Q: What does GGA-PBEsol give for pristine fcc Cu (tensile test along the (22-1) normal at 0 K with fixed in-plane lattice parameters and no shear, slip prevented by using the smallest cell, tension taken as positive)?
A: The normal stress (at 0% strain) is 0.1 GPa, the normal stress (at 3% strain) is 7.0 GPa, the normal stress (at 6% strain) is 12.4 GPa, the normal stress (at 9% strain) is 16.7 GPa, the normal stress (at 12% strain) is 19.9 GPa and the normal stress (at 15% strain) is 21.9 GPa.